First-principles data

PBE predicts that the (010) surface of WMoSi4 (Cmmm) (7.9 Å film) has a mean distance to the nearest neighbour of 2.544 Å, a distance between the film's outermost nuclei of 6.354 Å and a shortest distance between two atoms of 2.528 Å.
PBE predicts that the (100) surface of CoSbO4 (I-4m2) (7.8 Å film) has a mean distance to the nearest neighbour of 1.915 Å, a distance between the film's outermost nuclei of 6.443 Å and a shortest distance between two atoms of 1.799 Å.
LDA predicts that FeSi-type ruthenium monosilicide(001) surface (11.7 Å film) has a mean distance to the nearest neighbour of 2.375 Å, a distance between the film's outermost nuclei of 10.00 Å and a shortest distance between two atoms of 2.358 Å.
PBEsol predicts that mercuric telluride(110) surface (F$\bar{4}$3m) (7.0 Å film) has a mean distance to the nearest neighbour of 2.772 Å, a distance between the film's outermost nuclei of 4.969 Å and a shortest distance between two atoms of 2.762 Å.
PBEsol gives Ba$_{2}$LaSbO$_{6}$(010) surface (C2/m) (9.1 Å film) a mean distance to the nearest neighbour of 2.157 Å, a distance between the film's outermost nuclei of 8.486 Å and a shortest distance between two atoms of 1.941 Å.
PBEsol gives the (100) surface of Ga3PAs2 (Imm2) (5.9 Å film) a mean distance to the nearest neighbour of 2.379 Å, a distance between the film's outermost nuclei of 4.476 Å and a shortest distance between two atoms of 2.324 Å.
PBE+D3(BJ) predicts that an ultrathin sheet of NbSeTe (P$\bar{3}$m1) (1 layer) has a mean distance to the nearest neighbour of 2.660 Å, a height between the outermost atoms of 3.517 Å and a lattice constant a of 3.532 Å.
PBE predicts that TiGaSb(100) surface (Fdd2) (6.7 Å film) has a mean distance to the nearest neighbour of 2.703 Å, a distance between the film's outermost nuclei of 5.766 Å and a shortest distance between two atoms of 2.627 Å.
PBEsol predicts that Sn$_{3}$STe$_{2}$(10$\bar{1}$0) surface (P$\bar{3}$m1) (11.2 Å film) has a mean distance to the nearest neighbour of 2.885 Å, a distance between the film's outermost nuclei of 10.22 Å and a shortest distance between two atoms of 2.691 Å.
PBEsol gives a (110) slab of iron monoaluminide (about 8 Å thick, with Co for the outermost Al) a mean distance to the nearest neighbour of 2.395 Å, a height between the outermost atoms of 6.138 Å and a distance from a replaced site to the nearest atom of the rest of the film of 2.323 Å.
PBEsol predicts that a (110) slab of scandium mononitride (about 10 Å thick, with Ti for the outermost Sc) has a mean distance to the nearest neighbour of 2.079 Å, a height between the outermost atoms of 7.654 Å and a distance from a replaced site to the nearest atom of the rest of the film of 1.989 Å.
PBE predicts that B2 potassium chloride(110) surface (10.8 Å film) has a mean distance to the nearest neighbour of 3.278 Å, a distance between the film's outermost nuclei of 8.149 Å and a shortest distance between two atoms of 3.256 Å.